First-principles data

| compound | system | method | remark | result |
|---|---|---|---|---|
| perovskite SrZrO3 supercell of 8 formula units with 2 Zr replaced by Sc and 1 O removed | minimum-energy configuration among those sampled, fully optimized, Pm symmetry, a ≤ b ≤ c in pseudocubic notation, monodomain, clamped-cell response at 0 K | r2SCAN+rVV10 with PBEsol's Born charges and ε∞ | not checked against measurements | permittivity between fields of ±1 MV/cm (along a) 31.7; polarization induced by 1 MV/cm (along a) 2.72 μC/cm²; energy density stored at 1 MV/cm (along a) 1.35 J/cm³ |
| rock-salt MgO with 1 Sc in place of Mg and 1 Li in place of Mg in a 16 f.u. cell | lowest-energy arrangement found, stress-free relaxation, SG I4/mmm, pseudocubic axes chosen so a ≤ b ≤ c, single domain at 0 K with strain fixed | r2SCAN+rVV10 with PBEsol's Born charges and ε∞ | not checked against measurements; r2SCAN+rVV10 misses the rise in permittivity seen in real (Be,Mg)O films | permittivity between fields of ±1 MV/cm (along c) 10.7; polarization induced by 1 MV/cm (along c) 0.86 μC/cm²; energy density stored at 1 MV/cm (along c) 0.43 J/cm³ |
| K/Ta co-doped perovskite BaTiO3 (1 K_Ba + 1 Ta_Ti per 8 f.u.) | one quasi-random cell, stress-free, space group Cm, pseudocubic axes a ≤ b ≤ c, single domain at 0 K and fixed strain | DFT-LDA | the same calculation in r2SCAN+rVV10 missed its lab check; seems to include a switch that may be irreversible; the cell is polar, so this may be a frozen ferroelectric's response | permittivity between fields of ±1 MV/cm (along b) 235; polarization induced by 1 MV/cm (along b, in the stiffer sense) 5.09 μC/cm²; energy density stored at 1 MV/cm (along b, in the stiffer sense) 2.40 J/cm³; polarization induced by 1 MV/cm (along b, in the softer sense) 36.29 μC/cm²; energy density stored at 1 MV/cm (along b, in the softer sense) 2.27 J/cm³ |
| rock-salt CaO with 8 Be for Ca in 16 formula units | one quasi-random cell, stress-free, space group P1, pseudocubic axes a ≤ b ≤ c, single domain at 0 K and fixed strain | DFT-LDA | not checked against measurements; the rock-salt cell is probably only metastable; the rock-salt cell is partly reconstructed | permittivity between fields of ±1 MV/cm (along c) 11.7; polarization induced by 1 MV/cm (along c) 0.95 μC/cm²; energy density stored at 1 MV/cm (along c) 0.47 J/cm³ |
| perovskite CaTiO3 with 1 Sr for Ca and 1 Zr for Ti in 8 formula units | one quasi-random cell, stress-free, space group P1, pseudocubic axes a ≤ b ≤ c, single domain at 0 K and fixed strain | DFT (PBEsol) | the same calculation in r2SCAN+rVV10 missed its lab check; the perovskite cell's tilts and polarity may come from its cation order; the cell is polar, so this may be a frozen ferroelectric's response; r2SCAN+rVV10 overestimates undoped CaTiO3's permittivity | permittivity between fields of ±1 MV/cm (along a) 180; polarization induced by 1 MV/cm (along a, in the stiffer sense) 15.04 μC/cm²; energy density stored at 1 MV/cm (along a, in the stiffer sense) 5.47 J/cm³; polarization induced by 1 MV/cm (along a, in the softer sense) 16.58 μC/cm²; energy density stored at 1 MV/cm (along a, in the softer sense) 4.82 J/cm³ |
| perovskite BaTiO3:Ca,Hf (2 Ca_Ba + 2 Hf_Ti per 8 f.u.) | one quasi-random cell, stress-free, space group Cm, pseudocubic axes a ≤ b ≤ c, single domain at 0 K and fixed strain | DFT (PBEsol) | the same calculation in r2SCAN+rVV10 missed its lab check; the field probably drives it into or near another form; the cell is polar, so this may be a frozen ferroelectric's response; its symmetry isn't settled | permittivity between fields of ±1 MV/cm (along b) 140; polarization induced by 1 MV/cm (along b, in the stiffer sense) 4.87 μC/cm²; energy density stored at 1 MV/cm (along b, in the stiffer sense) 2.31 J/cm³; polarization induced by 1 MV/cm (along b, in the softer sense) 19.83 μC/cm²; energy density stored at 1 MV/cm (along b, in the softer sense) 10.32 J/cm³ |
| rock-salt CaO with 1 Zn for Ca in 16 formula units | stress-free, space group Im-3m, pseudocubic axes a ≤ b ≤ c, single domain at 0 K and fixed strain | DFT-LDA | not checked against measurements; functionals give different space groups | permittivity between fields of ±1 MV/cm (along c) 30.3; polarization induced by 1 MV/cm (along c) 2.60 μC/cm²; energy density stored at 1 MV/cm (along c) 1.17 J/cm³ |
| a (100) superlattice of anatase TiO2 and SiO2 | 3 and 1 cation planes in turn, stress-free, space group Pmma, the ideal anatase cell's axes, single domain at 0 K and fixed strain | DFT-LDA | the same calculation in r2SCAN+rVV10 missed its lab check | permittivity between fields of ±1 MV/cm (normal to the layers) 29.4; polarization induced by 1 MV/cm (normal to the layers) 2.51 μC/cm²; energy density stored at 1 MV/cm (normal to the layers) 1.25 J/cm³ |
| Ba4Ti3O10 in the Ruddlesden-Popper structure | stress-free, space group Fmm2, the ideal Ruddlesden-Popper cell's axes a ≤ b, single domain at 0 K and fixed strain | DFT-LDA | the same calculation in r2SCAN+rVV10 missed its lab check; seems to include a switch that may be irreversible; the cell is polar, so this may be a frozen ferroelectric's response | permittivity between fields of ±1 MV/cm (along b) 203; polarization induced by 1 MV/cm (along b, in the stiffer sense) 6.55 μC/cm²; energy density stored at 1 MV/cm (along b, in the stiffer sense) 2.79 J/cm³; polarization induced by 1 MV/cm (along b, in the softer sense) 29.16 μC/cm²; energy density stored at 1 MV/cm (along b, in the softer sense) 3.17 J/cm³ |
| perovskite (SrTiO3)_8 containing 2 substitutional Pb at Sr positions | single SQS cell, no applied stress, space group Pm, pseudocubic a ≤ b ≤ c, one domain, 0 K, clamped lattice | DFT (PBEsol) | the same calculation in r2SCAN+rVV10 missed its lab check; the cell is polar, so this may be a frozen ferroelectric's response; its symmetry isn't settled; omits the quantum motion that keeps real SrTiO3 non-polar | permittivity between fields of ±1 MV/cm (along a) 262; polarization induced by 1 MV/cm (along a) 23.09 μC/cm²; energy density stored at 1 MV/cm (along a) 6.76 J/cm³ |
| perovskite BaZrO3 with 1 Y for Zr and 1 Ta for Zr in 8 formula units | lowest arrangement found, stress-free, space group P4/m, pseudocubic axes a ≤ b ≤ c, single domain at 0 K and fixed strain | DFT-LDA | not checked against measurements | permittivity between fields of ±1 MV/cm (along b) 58.1; polarization induced by 1 MV/cm (along b) 5.05 μC/cm²; energy density stored at 1 MV/cm (along b) 2.50 J/cm³ |
| perovskite SrZrO3 with 1 La for Sr and 1 Na for Sr in 8 formula units | lowest arrangement found, stress-free, space group Pm, pseudocubic axes a ≤ b ≤ c, single domain at 0 K and fixed strain | DFT-LDA | not checked against measurements; the cell is polar, so this may be a frozen ferroelectric's response | permittivity between fields of ±1 MV/cm (along b) 33.0; polarization induced by 1 MV/cm (along b, in the stiffer sense) 2.82 μC/cm²; energy density stored at 1 MV/cm (along b, in the stiffer sense) 1.40 J/cm³; polarization induced by 1 MV/cm (along b, in the softer sense) 2.86 μC/cm²; energy density stored at 1 MV/cm (along b, in the softer sense) 1.42 J/cm³ |
| anatase TiO2 with 1 V for Ti and 1 N for O in 16 formula units | lowest arrangement found, stress-free, space group Pm, the ideal anatase cell's axes a ≤ b, single domain at 0 K and fixed strain | DFT (PBEsol) | the same calculation in r2SCAN+rVV10 missed its lab check | permittivity between fields of ±1 MV/cm (along b) 60.4; polarization induced by 1 MV/cm (along b, in the stiffer sense) 5.24 μC/cm²; energy density stored at 1 MV/cm (along b, in the stiffer sense) 2.59 J/cm³; polarization induced by 1 MV/cm (along b, in the softer sense) 5.28 μC/cm²; energy density stored at 1 MV/cm (along b, in the softer sense) 2.62 J/cm³ |
| perovskite BaTiO3:Mg,La (1 Mg_Ti + 2 La_Ba per 8 f.u.) | lowest-energy configuration found, relaxed at zero stress, space group Cm, pseudocubic axes a ≤ b ≤ c, single domain, clamped, 0 K | r2SCAN+rVV10 with PBEsol's Born charges and ε∞ | this method missed its lab check; functionals disagree on whether it's polar; seems to include a switch that may be irreversible; the cell is polar, so this may be a frozen ferroelectric's response | permittivity between fields of ±1 MV/cm (along a) 183; polarization induced by 1 MV/cm (along a, in the stiffer sense) 10.44 μC/cm²; energy density stored at 1 MV/cm (along a, in the stiffer sense) 4.04 J/cm³; polarization induced by 1 MV/cm (along a, in the softer sense) 21.78 μC/cm²; energy density stored at 1 MV/cm (along a, in the softer sense) 4.17 J/cm³ |
| perovskite CaTiO3 supercell of 8 formula units with 2 Ti replaced by Er and 1 O removed | stress-free P1 cell, most stable ordering found, pseudocubic frame with a ≤ b ≤ c, single-domain state at 0 K, strain held fixed | DFT-LDA | the same calculation in r2SCAN+rVV10 missed its lab check; the cell is polar, so this may be a frozen ferroelectric's response; r2SCAN+rVV10 overestimates undoped CaTiO3's permittivity | permittivity between fields of ±1 MV/cm (along b) 48.4; polarization induced by 1 MV/cm (along b, in the stiffer sense) 4.02 μC/cm²; energy density stored at 1 MV/cm (along b, in the stiffer sense) 2.02 J/cm³; polarization induced by 1 MV/cm (along b, in the softer sense) 4.36 μC/cm²; energy density stored at 1 MV/cm (along b, in the softer sense) 2.26 J/cm³ |
| perovskite phase of BaZrO3 | I4/mcm, relaxed at zero stress, pseudocubic axes a ≤ b ≤ c, monodomain, mechanically clamped response at 0 K | r2SCAN+rVV10 with PBEsol's Born charges and ε∞ | not checked against measurements; its symmetry isn't settled | permittivity between fields of ±1 MV/cm (along b) 48.4; polarization induced by 1 MV/cm (along b) 4.20 μC/cm²; energy density stored at 1 MV/cm (along b) 2.09 J/cm³ |
| perovskite SrTiO3:Nd,Al (6 Nd_Sr + 6 Al_Ti per 8 f.u.) | one quasi-random cell, stress-free, space group Amm2, pseudocubic axes a ≤ b ≤ c, single domain at 0 K and fixed strain | DFT (PBEsol) | not checked against measurements; omits the quantum motion that keeps real SrTiO3 non-polar | permittivity between fields of ±1 MV/cm (along a) 33.0; polarization induced by 1 MV/cm (along a) 2.83 μC/cm²; energy density stored at 1 MV/cm (along a) 1.41 J/cm³ |
| rutile TiO2 with 1 Ti replaced by La and 1 by P in a supercell of 16 formula units | lowest in energy of the configurations sampled, zero-stress P1 structure, undistorted rutile axes a ≤ b, monodomain at 0 K with strain held fixed | r2SCAN+rVV10 with PBEsol's Born charges and ε∞ | this method missed its lab check; the rutile cell is partly reconstructed; the rutile cell can't hold a distortion that may lower it; the cell is polar, so this may be a frozen ferroelectric's response; undoped rutile TiO2 comes out much too soft | permittivity between fields of ±1 MV/cm (along c) 107; polarization induced by 1 MV/cm (along c, in the stiffer sense) 7.54 μC/cm²; energy density stored at 1 MV/cm (along c, in the stiffer sense) 3.61 J/cm³; polarization induced by 1 MV/cm (along c, in the softer sense) 11.28 μC/cm²; energy density stored at 1 MV/cm (along c, in the softer sense) 6.20 J/cm³ |
| perovskite phase of PbTiO3 | (111) film at -2% biaxial strain, space group P1, pseudocubic axes a ≤ b ≤ c, single domain at 0 K and fixed strain | DFT (PBEsol) | the same calculation in r2SCAN+rVV10 missed its lab check; functionals give different space groups; the field probably drives it into or near another form; the cell is polar, so this may be a frozen ferroelectric's response | permittivity between fields of ±1 MV/cm (normal to the film) 108; polarization induced by 1 MV/cm (normal to the film, in the stiffer sense) 6.41 μC/cm²; energy density stored at 1 MV/cm (normal to the film, in the stiffer sense) 2.93 J/cm³ |
| Ruddlesden-Popper-type Sr4Ti3O10 with 2 La and 2 Sc substituting for Sr and Ti, respectively, per 2 formula units | minimum-energy arrangement found, unstressed, SG P1, Ruddlesden-Popper parent axes a ≤ b, single domain, T = 0 K, fixed strain | r2SCAN+rVV10 with PBEsol's Born charges and ε∞ | this method missed its lab check; the Ruddlesden-Popper cell can't hold tilts that may lower it; the cell is polar, so this may be a frozen ferroelectric's response | permittivity between fields of ±1 MV/cm (along a) 78.4; polarization induced by 1 MV/cm (along a, in the stiffer sense) 5.75 μC/cm²; energy density stored at 1 MV/cm (along a, in the stiffer sense) 2.58 J/cm³; polarization induced by 1 MV/cm (along a, in the softer sense) 7.95 μC/cm²; energy density stored at 1 MV/cm (along a, in the softer sense) 3.48 J/cm³ |
| BaTiO3–CaTiO3 perovskite superlattice with (110) orientation | 1 and 1 cation planes in turn, stress-free, space group Amm2, pseudocubic axes a ≤ b, single domain at 0 K and fixed strain | r2SCAN+rVV10 with PBEsol's Born charges and ε∞ | this method missed its lab check; functionals give different forms of the perovskite cell; the cell is polar, so this may be a frozen ferroelectric's response | permittivity between fields of ±1 MV/cm (normal to the layers) 32.8; polarization induced by 1 MV/cm (normal to the layers, in the stiffer sense) 2.77 μC/cm²; energy density stored at 1 MV/cm (normal to the layers, in the stiffer sense) 1.37 J/cm³; polarization induced by 1 MV/cm (normal to the layers, in the softer sense) 2.86 μC/cm²; energy density stored at 1 MV/cm (normal to the layers, in the softer sense) 1.43 J/cm³ |
| Sc_Mg + V_Mg co-doped rocksalt MgO (4 and 2 per 16 f.u.) | lowest-energy arrangement found, stress-free relaxation, SG C2/m, pseudocubic axes chosen so a ≤ b ≤ c, single domain at 0 K with strain fixed | DFT-LDA | not checked against measurements; r2SCAN+rVV10 misses the rise in permittivity seen in real (Be,Mg)O films | permittivity between fields of ±1 MV/cm (along b) 13.0; polarization induced by 1 MV/cm (along b) 1.06 μC/cm²; energy density stored at 1 MV/cm (along b) 0.53 J/cm³ |
| Ca-substituted Ruddlesden-Popper Sr5Ti4O13 (4 Ca on Sr sites per 2 f.u.) | minimum-energy arrangement found, unstressed, SG C2221, Ruddlesden-Popper parent axes a ≤ b, single domain, T = 0 K, fixed strain | r2SCAN+rVV10 with PBEsol's Born charges and ε∞ | this method missed its lab check | permittivity between fields of ±1 MV/cm (along b) 147; polarization induced by 1 MV/cm (along b) 12.92 μC/cm²; energy density stored at 1 MV/cm (along b) 5.17 J/cm³ |
| perovskite BaTiO3 with 6 Pb for Ba in 8 formula units | one quasi-random cell, stress-free, space group P4mm, pseudocubic axes a ≤ b ≤ c, single domain at 0 K and fixed strain | DFT (PBEsol) | the same calculation in r2SCAN+rVV10 missed its lab check; the cell is polar, so this may be a frozen ferroelectric's response | permittivity between fields of ±1 MV/cm (along b) 135; polarization induced by 1 MV/cm (along b) 11.90 μC/cm²; energy density stored at 1 MV/cm (along b) 5.75 J/cm³ |